DFT results

1. β-HfNI: r²SCAN+rVV10 VB1–VB2 splitting 0.00 eV
2. Li2BaSnTe4 (space group I-42m): r²SCAN+rVV10 VB1–VB2 splitting 0.49 eV
3. BaCaF4 (space group I41/amd): DFT (r2SCAN) VB1–VB2 splitting 0.00 eV
4. Ag3AuO2 (space group R-3m): DFT (r2SCAN) VB1–VB2 splitting 0.00 eV
5. AuAlS2 (space group P2/c): DFT (r2SCAN) VB1–VB2 splitting 1.78 eV
6. Bi2(SeO3)3 (space group P21/c): DFT (r2SCAN) VB1–VB2 splitting 0.00 eV
7. C9H12Cl2NO4P (space group P-1): r²SCAN+rVV10 VB1–VB2 splitting 0.00 eV
8. LiPb2B5O10 (space group P2_1/m): DFT (r2SCAN) VB1–VB2 splitting 0.00 eV
9. Li5AlS4 (space group P21/m): DFT (r2SCAN) VB1–VB2 splitting 0.09 eV
10. Cs2TlCa2F7 (space group I4/mmm): DFT (r2SCAN) VB1–VB2 splitting 0.58 eV
11. CsAcSnS3 (space group P2_1/m): r²SCAN+rVV10 VB1–VB2 splitting 0.72 eV
12. Na2TiSe3 (space group P2_1/m): DFT (r2SCAN) VB1–VB2 splitting 0.17 eV
13. Li3RhO3 (space group R-3): DFT (r2SCAN) VB1–VB2 splitting 0.02 eV
14. ordered CaMgGe0.5Si0.5 (space group P4mm): DFT (r2SCAN) VB1–VB2 splitting 0.00 eV
15. Bi2BrF5 (space group Immm): DFT (r2SCAN) VB1–VB2 splitting 0.05 eV
16. NaAg2RhF6 (space group R-3): DFT (r2SCAN) VB1–VB2 splitting 0.00 eV
17. ordered Ba1.5Ca0.5Si (space group Ibam): DFT (r2SCAN) VB1–VB2 splitting 0.01 eV
18. ScAsSe (space group Pnma): DFT (r2SCAN) VB1–VB2 splitting 0.00 eV
19. Rb2Pb3O6 (space group C2/m): DFT (r2SCAN) VB1–VB2 splitting 1.25 eV
20. AgCd3PS6 (space group Cc): DFT (r2SCAN) VB1–VB2 splitting 0.00 eV
21. MgZrCl6 (space group P-31c): r²SCAN+rVV10 VB1–VB2 splitting 0.04 eV
22. Li2TeBr6 (space group P-31m): r²SCAN+rVV10 VB1–VB2 splitting 0.57 eV
23. Rb2Sr(SeO3)2 (space group R-3m): DFT (r2SCAN) VB1–VB2 splitting 0.22 eV
24. Ca3Ce2ThN6 (space group C2/m): DFT (r2SCAN) VB1–VB2 splitting 0.00 eV